Simulation summary

When an O atom (bonded to 2 In and 2 Zn; 3.36 Å from the defect) at an O vacancy holding one H (charge -1; as H on metal; the missing O was bonded to 1 In and 2 Zn; nearest metals In at 1.7 Å, Zn at 1.8 Å, Zn at 1.9 Å, Zn at 2.5 Å and Zn at 3.2 Å) in low-density non-crystalline InGaZnO₄ (mass density 5.24 g/cm³) is calculated with r²SCAN (remark: not checked against measurements; a learned potential made the glass; metals trap two of the electrons, and in HSE06 such forms are almost never as stable as charge +1; without the cell's charged background, about 0.2 eV higher per unit of positive charge; with the core hole its sign may differ), the initial-state O 1s binding-energy shift (relative to its element's mean in the defect-free film) is -0.28 eV and the initial-state O 1s binding-energy shift (relative to the same atom without the defect) is -0.24 eV.
We ran r²SCAN on an O atom (bonded to 2 In and 1 Ga; to 2 In and 2 Ga without the defect; 2.73 Å from the defect) at interstitial H (charge -1; as a hydroxyl; nearest metals Ga at 2.4 Å, Ga at 2.4 Å, In at 2.5 Å, In at 2.6 Å and Ga at 3.0 Å) in amorphous indium-gallium oxide (1:5 In:Ga) (remark: not checked against measurements; a learned potential made the glass; metals trap two of the electrons, and in HSE06 such forms are almost never as stable as charge +1; without the cell's charged background, about 0.2 eV higher per unit of positive charge; with the core hole its sign may differ) and found that its initial-state O 1s binding-energy shift (relative to its element's mean in the defect-free film) is -0.38 eV and its initial-state O 1s binding-energy shift (relative to the same atom without the defect) is 0.05 eV.